monoclinic HfO2, point defect W(i), charge -3, spin 1/2, about C1 symmetry, nucleus: Hf with 7 O at 2.10 to 2.27 Å and 1 W at 2.57 Å, 2.57 Å from the atom with the most spin by HSE (remark: hardly checked against measurements for such a metal; this charge is never the stable one; the isotropic part lacks core polarization) → Hf-177 isotropic HFCC 42.6 MHz, dipolar ¹⁷⁷Hf hyperfine coupling constant T (A∥ = a_iso + 2T) 6.48 MHz